Calculated properties

| compound | symmetry | functional | result |
|---|---|---|---|
| Pb2SnS3 | P21/m | PBE | cell parameter a 7.306 angstrom; lattice parameter b 4.209 angstrom; cell length c 10.32 angstrom |
| monoclinic Hf2P3I3 | Pm | PBE+D3(BJ) | cell parameter a 5.791 angstrom; lattice parameter b 3.794 angstrom; cell length c 9.131 angstrom; ρ_calc 6.928 g cm⁻³; average distance from each atom to its closest neighbor 2.622 angstrom; conventional unit-cell parameter β 97.03 degrees |